Calculated properties

We ran DFT-LDA on Ga1 P1 and found that its polycrystalline Poisson's ratio ν (Hill average) is 0.245, its empirically estimated Vickers hardness is 8.387 GPa, its polycrystalline longitudinal sound velocity is 6.214 km s⁻¹, its S-wave velocity of the polycrystalline material is 3.610 km s⁻¹ and its Debye temperature from elastic constants is 442.2 K. As measured, Ga1 P1 (F-43m) has a Poisson's ratio of 0.305 (298 K), a Knoop hardness of 9 GPa, a longitudinal speed of sound of 6.32 km/s (298 K), a transverse speed of sound of 3.75 km/s and a Debye temperature of 445 K (cubic, 300 K).